{"formula": "binding of C3H2O4²⁻ to [V(H2O)6]³⁺ in water to give [V(C3H2O4)(H2O)4]⁺ and 2 H2O", "case": "ligand, in any protonation state: malonate", "xc": "ωB97M-V/SMD//B3LYP-D4 with 12 explicit outer waters", "remark": "this method missed its lab check; the method's mean absolute error on like measurements is 2.5 log units", "log10 of the binding constant at 25 °C": 8.8, "standard Gibbs energy of reaction at 25 °C [kJ/mol]": -50.2}
{"formula": "displacement of H2O from [Bi(C2H3N3)(H2O)7]³⁺ by C2H3N3 to form [Bi(C2H3N3)2(H2O)6]³⁺ in aqueous solution", "case": "ligand, in any protonation state: 1,2,4-triazole", "xc": "ωB97M-V/C-PCM//B3LYP-D4 with no outer waters", "remark": "the same calculation in ωB97M-V/SMD missed its lab check", "log10 of the binding constant at 25 °C": 4.4}
{"formula": "displacement of one H2O from [Au(C3H4N2)(OH)] by C3H3N2⁻ to yield [Au(C3H3N2)2]⁻ in water", "case": "ligand, in any protonation state: pyrazole", "xc": "PBE0-D3(BJ)/SMD//B3LYP-D4 with 12 explicit outer waters", "remark": "the same calculation in ωB97M-V/SMD missed its lab check; the method's mean absolute error on like measurements is 3.3 log units", "log10 of the binding constant at 25 °C": 11.4}
{"formula": "the aqueous equilibrium [Hg(H2O)6]²⁺ + Br⁻ ⇌ [HgBr(H2O)4]⁺ + 2 H2O", "xc": "DLPNO-CCSD(T)/CBS//B3LYP-D4 plus ωB97M-V/SMD solvation with no outer waters", "remark": "the same calculation in ωB97M-V/SMD missed its lab check; the method's mean absolute error on like measurements is 9.5 log units", "log10 of the binding constant at 25 °C": 22.7}
{"formula": "aqueous 1:1 reaction of [La(H2O)9]³⁺ with the SO4²⁻ anion yielding [La(SO4)(H2O)8]⁺ plus H2O", "case": "ligand, in any protonation state: sulfate", "xc": "LC-ωPBE-D3(BJ)/SMD//B3LYP-D4 with no outer waters", "remark": "the same calculation in ωB97M-V/SMD missed its lab check; the method's mean absolute error on like measurements is 10.4 log units", "log10 of the binding constant at 25 °C": 7.8}
{"formula": "addition of one H2PO4⁻ ligand to [Sn(H2PO4)(H2O)4]⁺ in water to form neutral [Sn(H2PO4)2(H2O)] with loss of 3 H2O", "case": "ligand, in any protonation state: phosphate", "xc": "DLPNO-CCSD(T)/CBS//B3LYP-D4 plus ωB97M-V/SMD solvation with no outer waters", "remark": "the same calculation in ωB97M-V/SMD missed its lab check; the method's mean absolute error on like measurements is 9.5 log units", "log10 of the binding constant at 25 °C": 12.2}
{"formula": "aqueous-phase ligand exchange [Sn(C3H2O4)(H2O)2] + C3H2O4²⁻ → [Sn(C3H2O4)2]²⁻ + 2 H2O", "case": "ligand, in any protonation state: malonate", "xc": "PBE0-D3(BJ)/SMD//B3LYP-D4 with no outer waters", "remark": "the same calculation in ωB97M-V/SMD missed its lab check; the method's mean absolute error on like measurements is 10.0 log units", "log10 of the binding constant at 25 °C": 11.1}
{"formula": "displacement of one H2O from [Zn(C2H3O2)2(H2O)4] by C2H3O2⁻ to yield [Zn(C2H3O2)3(H2O)3]⁻ in water", "case": "ligand, in any protonation state: acetate", "xc": "PBE0-D3(BJ)/SMD//B3LYP-D4 with 12 explicit outer waters", "remark": "the same calculation in ωB97M-V/SMD missed its lab check; the method's mean absolute error on like measurements is 3.3 log units", "log10 of the binding constant at 25 °C": 0.2}
{"formula": "[Ge(H2O)4]²⁺ + C2H4NO2⁻ = [Ge(C2H5NO2)(OH)(H2O)]⁺ + 2 H2O (aqueous)", "case": "ligand, in any protonation state: glycinate", "xc": "ωB97M-V/C-PCM//B3LYP-D4 with no outer waters", "remark": "the same calculation in ωB97M-V/SMD missed its lab check", "log10 of the binding constant at 25 °C": 35.1}
{"formula": "aqueous equilibrium [Ce(H2O)8]³⁺ + C8H4O4²⁻ ⇌ [Ce(C8H4O4)(H2O)8]⁺", "case": "ligand, in any protonation state: phthalate", "xc": "ωB97M-V/SMD//B3LYP-D4 with 12 explicit outer waters", "remark": "this method missed its lab check; the method's mean absolute error on like measurements is 2.5 log units", "log10 of the binding constant at 25 °C": 7.5, "standard Gibbs energy of reaction at 25 °C [kJ/mol]": -43.0}
{"formula": "binding of C6H4O2²⁻ to [Mo(H2O)6]³⁺ in water to give [Mo(C6H4O2)(H2O)4]⁺ and 2 H2O", "case": "ligand, in any protonation state: catecholate", "xc": "ωB97M-V/SMD//B3LYP-D4 with no outer waters", "remark": "this method missed its lab check; the method's mean absolute error on like measurements is 9.3 log units; a structure keeps a stray imaginary mode", "log10 of the binding constant at 25 °C": 41.1, "standard Gibbs energy of reaction at 25 °C [kJ/mol]": -234.8}
{"formula": "[Ru(C2H3N3)(H2O)5]²⁺ + C2H3N3 ⇌ [Ru(C2H3N3)2(H2O)4]²⁺ + H2O in water", "case": "ligand, in any protonation state: 1,2,4-triazole", "xc": "LC-ωPBE-D3(BJ)/SMD//B3LYP-D4 with no outer waters", "remark": "the same calculation in ωB97M-V/SMD missed its lab check; the method's mean absolute error on like measurements is 10.4 log units", "log10 of the binding constant at 25 °C": 7.5}
{"formula": "solution equilibrium [La(C3H2O4)(H2O)8]^+ + C3H2O4^2- <=> [La(C3H2O4)2(H2O)7]^- + H2O (water as solvent)", "case": "ligand, in any protonation state: malonate", "xc": "LC-ωPBE-D3(BJ)/SMD//B3LYP-D4 with no outer waters", "remark": "the same calculation in ωB97M-V/SMD missed its lab check; the method's mean absolute error on like measurements is 10.4 log units", "log10 of the binding constant at 25 °C": 7.0}
{"formula": "equilibrium [Fe(H2O)6]²⁺ + C10H12N2O8⁴⁻ ⇌ [Fe(C10H12N2O8)]²⁻ + 6 H2O in aqueous solution", "case": "ligand, in any protonation state: ethylenediaminetetraacetate", "xc": "ωB97M-V/SMD//B3LYP-D4 with 12 explicit outer waters", "remark": "this method missed its lab check; the method's mean absolute error on like measurements is 2.5 log units", "log10 of the binding constant at 25 °C": 29.5, "standard Gibbs energy of reaction at 25 °C [kJ/mol]": -168.1}
{"formula": "reaction [Ce(H2O)8]³⁺ + C10H12N2O8⁴⁻ = [Ce(C10H12N2O8)(H2O)2]⁻ + 6 H2O in water", "case": "ligand, in any protonation state: ethylenediaminetetraacetate", "xc": "ωB97M-V/SMD//B3LYP-D4 with 12 explicit outer waters", "remark": "this method missed its lab check; the method's mean absolute error on like measurements is 2.5 log units", "log10 of the binding constant at 25 °C": 29.3, "standard Gibbs energy of reaction at 25 °C [kJ/mol]": -167.4}
{"formula": "aqueous-phase reaction [Sn(C3H4N2)(H2O)3]²⁺ + C3H4N2 → [Sn(C3H4N2)2(H2O)3]²⁺", "case": "ligand, in any protonation state: pyrazole", "xc": "r²SCAN-D4/SMD//B3LYP-D4 with no outer waters", "remark": "the same calculation in ωB97M-V/SMD missed its lab check; the method's mean absolute error on like measurements is 10.1 log units", "log10 of the binding constant at 25 °C": 0.2}